Computed values

At the r²SCAN level, the $\mathrm{Co_{C}}$ defect in diamond (carbon) (total magnetic moment 1 μB for q = 0 and 2 μB for q = -1) (remark: such energies were too low in their lab check) shows a vertical emission energy if radiative (electron capture at charge 0) of 1.20 eV, a vertical photoionization energy (electron release from charge -1) of 1.61 eV, a vertical emission energy if radiative (hole capture at charge -1) of 2.75 eV and a vertical photoionization energy (hole release from charge 0) of 3.16 eV. At the HISS level, $\mathrm{V_{O}}$–$\mathrm{V_{O}}$ in monoclinic hafnium oxide in P2$_1$/c, monoclinic (at O sites with 4 Hf neighbors (average 2.20 Å) and 3 Hf neighbors (average 2.08 Å), spin moment 0 μB in the +2 charge state and 1 μB in the +1 charge state, with the +2 charge state in a metastable structure) (remark: the pair isn't bound at some charges; such values missed their lab check) shows a vertical emission energy if radiative (electron capture at charge +2) of 1.47 eV and a vertical photoionization energy (electron release from charge +1) of 3.23 eV. At the DD-r²SCAN level, $\mathrm{Sc_{Si}}$–$\mathrm{C_{i}}$ in 4H-silicon carbide (Si(k) site, total magnetization 0 μ_B (q = -1) and 1 μ_B (q = -2)) (remark: such values missed their lab check) shows a vertical emission energy if radiative (electron capture at charge -1) of 0.20 eV, a vertical photoionization energy (electron release from charge -2) of 1.15 eV, a vertical emission energy if radiative (hole capture at charge -2) of 2.35 eV and a vertical photoionization energy (hole release from charge -1) of 3.30 eV. According to HSE06, $\mathrm{Fe_{Ga}}$–$\mathrm{V_{Ga}}$ in gallium nitride (total magnetic moment 5 μB for q = -1 and 6 μB for q = -2) (remark: may be a broken-symmetry spin state; the spin is unsure; such energies were too low in their lab check) has a vertical emission energy if radiative (electron capture at charge -1) of 0.92 eV, a vertical photoionization energy (electron release from charge -2) of 1.85 eV, a vertical emission energy if radiative (hole capture at charge -2) of 1.36 eV and a vertical photoionization energy (hole release from charge -1) of 2.29 eV. At the HISS level, the $\mathrm{C_{B}}$ defect in h-boron nitride (total magnetic moment 0 μB for q = +1 and 1 μB for q = 0) (remark: such values missed their lab check) shows a vertical emission energy if radiative (electron capture at charge +1) of 1.71 eV, a vertical photoionization energy (electron release from charge 0) of 2.96 eV, a vertical emission energy if radiative (hole capture at charge 0) of 3.30 eV and a vertical photoionization energy (hole release from charge +1) of 4.55 eV. According to HISS, interstitial O in β-Ga2O3 in C2/m (net spin 1 μB at charge +1 and 0 μB at charge 0) (remark: such values missed their lab check) has a vertical emission energy if radiative (electron capture at charge +1) of 1.51 eV and a vertical photoionization energy (electron release from charge 0) of 5.09 eV. At the DD-r²SCAN level, the $\mathrm{Tc_{Zr}}$ defect in monoclinic zirconia (total magnetic moment 1 μB for q = -2 and 2 μB for q = -3) (remark: the spin is unsure; a lower electronic state was found; one charge is never the lowest (negative U); the host also self-traps holes; such values missed their lab check) shows a vertical emission energy if radiative (hole capture at charge -3) of 3.61 eV. At the DD-r²SCAN level, N on O's site in ZrSiO4 in I41/amd (net spin 1 μB at charge +4 and 2 μB at charge +3) (remark: it has rearranged away from the named sites; the same atoms are lower as another defect; one charge is never the lowest (negative U); such values missed their lab check) shows a vertical emission energy if radiative (electron capture at charge +4) of 3.71 eV and a vertical photoionization energy (hole release from charge +4) of 3.97 eV. At the DD-r²SCAN level, the $\mathrm{Hf_{Y}}$ defect in cubic yttrium oxide in Ia-3, cubic (Y site type: 6 × O at mean 2.28 Å, spin polarization 1 μB at q = 0 and 0 μB at q = -1, metastable minimum used for q = -1) (remark: a lower electronic state was found; the host also self-traps holes; such values missed their lab check) shows a vertical emission energy if radiative (hole capture at charge -1) of 5.50 eV. According to HSE06, Tc on Mg's site in MgO in Fm-3m (net spin 2 μB at charge +3 and 3 μB at charge +2) (remark: such energies were too low in their lab check) has a vertical emission energy if radiative (electron capture at charge +3) of 5.24 eV and a vertical photoionization energy (hole release from charge +3) of 1.30 eV. According to DD-r²SCAN, Na on In's site in bixbyite In2O3 in Ia-3 (on the In site with 6 O neighbours at a mean 2.19 Å, net spin 1 μB at charge +1 and 0 μB at charge 0) (remark: the same atoms are lower as another defect; the host also self-traps holes; such values missed their lab check) has a vertical emission energy if radiative (hole capture at charge 0) of 0.25 eV and a vertical photoionization energy (hole release from charge +1) of 2.26 eV. According to HISS, the $\mathrm{N_{i}}$ defect in HZO in Pc, monoclinic (total magnetization (μB): 1 for q = +4, 0 for q = +3, metastable minimum for q = +4) (remark: one charge is never the lowest (negative U); such values missed their lab check) has a vertical emission energy if radiative (electron capture at charge +4) of 4.38 eV. According to HISS, the $\mathrm{F_{As}}$ defect in gallium arsenide (total magnetic moment 0 μB for q = +2 and 1 μB for q = +1) (remark: one charge is never the lowest (negative U); such values missed their lab check) has a vertical emission energy if radiative (electron capture at charge +2) of 0.36 eV, a vertical photoionization energy (electron release from charge +1) of 1.34 eV, a vertical emission energy if radiative (hole capture at charge +1) of 0.38 eV and a vertical photoionization energy (hole release from charge +2) of 1.36 eV. At the DD-r²SCAN level, Cr on Zn's site in zinc-blende ZnSe in F-43m (net spin 3 μB at charge +1 and 4 μB at charge 0) (remark: such values missed their lab check) shows a vertical emission energy if radiative (electron capture at charge +1) of 1.81 eV, a vertical photoionization energy (electron release from charge 0) of 2.50 eV, a vertical emission energy if radiative (hole capture at charge 0) of 0.31 eV and a vertical photoionization energy (hole release from charge +1) of 1.00 eV. At the HSE06 level, the $\mathrm{Ag_{Al}}$ defect in aluminum nitride (total magnetic moment 3 μB for q = +1 and 2 μB for q = 0) (remark: such energies were too low in their lab check) shows a vertical emission energy if radiative (electron capture at charge +1) of 4.08 eV, a vertical photoionization energy (electron release from charge 0) of 5.06 eV, a vertical emission energy if radiative (hole capture at charge 0) of 0.54 eV and a vertical photoionization energy (hole release from charge +1) of 1.51 eV. At the DD-r²SCAN level, $\mathrm{F_{O}}$–$\mathrm{H_{i}}$ in zinc oxide (total magnetic moment 1 μB for q = +1 and 0 μB for q = 0) (remark: one charge is never the lowest (negative U); the pair isn't bound at some charges; such values missed their lab check) shows a vertical emission energy if radiative (electron capture at charge +1) of 0.36 eV, a vertical photoionization energy (electron release from charge 0) of 3.10 eV, a vertical emission energy if radiative (hole capture at charge 0) of 0.25 eV and a vertical photoionization energy (hole release from charge +1) of 2.99 eV. According to HISS, $\mathrm{Ge_{Si}}$–$\mathrm{In_{Si}}$ in silicon (total magnetic moment 1 μB for q = 0 and 0 μB for q = -1) (remark: such values missed their lab check) has a vertical emission energy if radiative (electron capture at charge 0) of 0.96 eV and a vertical photoionization energy (hole release from charge 0) of 0.46 eV. According to DD-r²SCAN, the $\mathrm{Ni_{La}}$ defect in hexagonal lanthanum oxide (total magnetic moment 3 μB for q = 0 and 2 μB for q = -1) (remark: the host also self-traps holes; such values missed their lab check) has a vertical emission energy if radiative (hole capture at charge -1) of 0.63 eV and a vertical photoionization energy (hole release from charge 0) of 3.43 eV. At the DD-r²SCAN level, the $\mathrm{Re_{Ti}}$ defect in rutile titanium dioxide in P4$_2$/mnm, tetragonal (total magnetization (μB): 1 for q = +2, 2 for q = +1, metastable minimum for q = +1) (remark: depends on the cell's size; the host also self-traps holes; such values missed their lab check) shows a vertical emission energy if radiative (hole capture at charge +1) of 1.36 eV and a vertical photoionization energy (hole release from charge +2) of 3.02 eV. According to HISS, the $\mathrm{Pt_{Ti}}$ defect in antiferrodistortive strontium titanate (total magnetic moment 1 μB for q = +1 and 0 μB for q = 0) (remark: depends on the cell's size; may include a distortion of the host itself; such values missed their lab check) has a vertical emission energy if radiative (electron capture at charge +1) of 2.32 eV and a vertical photoionization energy (hole release from charge +1) of 1.73 eV. According to HSE06, Ti on Ga's site in zinc-blende GaSb in F-43m (net spin 1 μB at charge 0 and 2 μB at charge -1) (remark: such energies were too low in their lab check) has a vertical emission energy if radiative (electron capture at charge 0) of 0.22 eV, a vertical photoionization energy (electron release from charge -1) of 0.33 eV, a vertical emission energy if radiative (hole capture at charge -1) of 0.43 eV and a vertical photoionization energy (hole release from charge 0) of 0.55 eV. According to HISS, the $\mathrm{Pt_{i}}$ defect in alpha-alumina in R-3c, rhombohedral (total magnetic moment 0 μB for q = +4 and 1 μB for q = +3) (remark: the same atoms are lower as another defect; an unsure charge correction; such values missed their lab check) has a vertical emission energy if radiative (electron capture at charge +4) of 4.73 eV, a vertical photoionization energy (electron release from charge +3) of 8.54 eV, a vertical emission energy if radiative (hole capture at charge +3) of 0.91 eV and a vertical photoionization energy (hole release from charge +4) of 4.71 eV. At the DD-r²SCAN level, the $\mathrm{B_{i}}$ defect in alpha-quartz silica (total magnetization (μB): 1 for q = 0, 0 for q = -1, metastable minimum for q = 0) (remark: one charge is never the lowest (negative U); such values missed their lab check) shows a vertical emission energy if radiative (electron capture at charge 0) of 2.21 eV, a vertical photoionization energy (electron release from charge -1) of 6.12 eV, a vertical emission energy if radiative (hole capture at charge -1) of 4.46 eV and a vertical photoionization energy (hole release from charge 0) of 8.37 eV.